Within r²SCAN + one-dimensional multiphonon theory with HSE06 coupling, the Mg_Si–Vac_O center in low quartz (silicon dioxide) (total magnetization (μB): 0 for q = +2, 1 for q = +1, metastable minimum for q = +1) (remark: it has rearranged away from the named sites; an unsure charge correction; one vibration describes it poorly; from an extrapolated curve; other routes probably dominate; such values missed their lab check badly, and real capture can be far faster) is found to have an electron capture cross-section σn at 300 K via direct multiphonon emission, defect charge q = +2 before capture of 6.7e-16 cm².
Within r²SCAN + one-dimensional multiphonon theory with HSE06 coupling, the O_C–Vac_C center in 4H-carborundum (C(h) and C(k) sites, total magnetization 1 μ_B (q = +3) and 0 μ_B (q = +2)) (remark: one charge is never the lowest (negative U); the pair isn't bound at some charges; one charge would lose its carrier to a band; the repulsion is overstated; such values missed their lab check badly, and real capture can be far faster) is found to have a direct NMP hole capture cross section, 300 K, charge state +2 of 7.1e-23 cm².
Within r²SCAN + one-dimensional multiphonon theory with HSE06 coupling, the point defect Pb_Ga in beta-gallia (Ga site in a shell of 6 O, mean radius 2.00 Å, charge states +1 and 0 with net moments of 0 μB and 1 μB respectively) (remark: one charge is never the lowest (negative U); the host also self-traps holes; other routes probably dominate; such values missed their lab check badly, and real capture can be far faster) is found to have a direct NMP hole capture cross section, 300 K, charge state 0 of 1e-23 cm².
Be on Ga's site next to a vacancy of Ga in wurtzite GaN (space group P63mc) (net spin 2 μB at charge -2 and 1 μB at charge -3) was studied in HISS + one-dimensional multiphonon theory with HSE06 coupling (remark: the pair isn't bound at some charges; such values missed their lab check badly, and real capture can be far faster), where its electron capture cross-section σn at 300 K via direct multiphonon emission, defect charge q = -2 before capture equals 8.6e-22 cm².
C on Si's site next to S on Si's site in diamond cubic Si (space group Fd-3m) (net spin 1 μB at charge +1 and 0 μB at charge 0) was studied in r²SCAN + one-dimensional multiphonon theory with HSE06 coupling (remark: other routes probably dominate; such values missed their lab check badly, and real capture can be far faster), where its electron capture cross-section σn at 300 K via direct multiphonon emission, defect charge q = +1 before capture equals 7.5e-20 cm².
Within HSE06 + one-dimensional multiphonon theory, the B_Al–Vac_N center in aluminium nitride (AlN) (spin state with total moment 1 μB for defect charge +2 and 0 μB for defect charge +1) (remark: depends on where the coupling is taken; such values missed their lab check badly, and real capture can be far faster) is found to have a direct NMP hole capture cross section, 300 K, charge state +1 of 6.4e-19 cm², a direct NMP hole capture cross section, 150 K, charge state +1 of 7.4e-20 cm², a direct NMP hole capture cross section, 450 K, charge state +1 of 1.7e-18 cm², a hole capture coefficient Cp at 300 K by direct multiphonon capture, initial charge state +1 of 5.9e-12 cm³/s and an activation energy of the hole capture cross section near 300 K for charge state +1 of 0.07 eV.
Within r²SCAN + one-dimensional multiphonon theory with HSE06 coupling, the In_Ge–In_Ge center in germanium (Ge) (spin state with total moment 1 μB for defect charge -1 and 0 μB for defect charge -2) (remark: the pair isn't bound at some charges; one charge would lose its carrier to a band; the carrier changes its orbital on the way; such values missed their lab check badly, and real capture can be far faster) is found to have an electron capture cross-section σn at 300 K via direct multiphonon emission, defect charge q = -1 before capture of 3.7e-18 cm².
Within HSE06 + one-dimensional multiphonon theory, interstitial O next to interstitial O in InGaZnO4 (space group P2/m) (with its cations ordered, net spin 1 μB at charge -1 and 0 μB at charge -2) (remark: one charge is never the lowest (negative U); the pair isn't bound at some charges; other routes probably dominate; such values missed their lab check badly, and real capture can be far faster) is found to have an electron capture cross-section σn at 300 K via direct multiphonon emission, defect charge q = -1 before capture of 5.3e-19 cm², an electron capture cross-section σn at 150 K via direct multiphonon emission, defect charge q = -1 before capture of 2.2e-19 cm², an electron capture cross-section σn at 450 K via direct multiphonon emission, defect charge q = -1 before capture of 7.3e-19 cm², a direct multiphonon rate coefficient for electron capture at T = 300 K into the defect with initial charge q = -1 of 1.2e-11 cm³/s and a local Arrhenius activation energy of the electron-capture cross-section σn at about 300 K, trap charge -1 before capture of 0.02 eV.